Computed values

compound, symmetry, system, method, result
O7Si4Te, P-62c, -, r2SCAN meta-GGA, volume per atom 20.4 A^3/atom
Mg2NiSc, Cmcm, -, r2SCAN meta-GGA, D_calc 3.24 g/cc; energy relative to competing phases 0 meV/atom; cohesive energy 3.27 eV/atom; N(E_F) 0.47 per eV per atom
HgPd9Zr2, P4/mmm, -, r2SCAN meta-GGA, bulk elastic modulus 169 GPa
AlBe2CuMg4Te20Zn12, I-4, -, HSE06 hybrid DFT, theoretical E_gap 2.32 eV
O12PtTi5, F222, -, r2SCAN+U, formation enthalpy -2.81 eV/atom
Hf3Pt, Pm-3n, (211) surface plane, r2SCAN meta-GGA, workfunction 3.71 eV
Pt2SnGe2, P63/mmc, "(0001) surface, sites: 2", the study of adsorption in the RPA (on RPBE's orbitals and structures), RPA energy of CO bound to a single surface atom minus that at its lowest-energy other site 0.06 eV
GaO6Y3, Cmc21, -, r2SCAN meta-GGA, formation enthalpy -3.45 eV/atom